{"formula": "C28H12F4N4O2S2", "sg": "No. 2", "case": "under an applied pressure of 1 GPa", "xc": "r2SCAN+D4", "remark": "doubtful", "hole mass (harmonic mean over directions) [m_e]": 1.284}
{"formula": "C18H14O2S2", "sg": "P-1", "case": "at 1 GPa", "xc": "SCC-DFTB+LJ (tight binding)", "remark": "doubtful", "hole mass (harmonic mean over directions) [m_e]": 4.172}
{"formula": "C6H6INO", "sg": "No. 4", "xc": "GAM", "hole mass (harmonic mean over directions) [m_e]": 1.829}
{"formula": "Ag2ScNaCl6", "sg": "No. 146", "xc": "rSCAN", "remark": "doubtful", "hole mass (harmonic mean over directions) [m_e]": 4.266}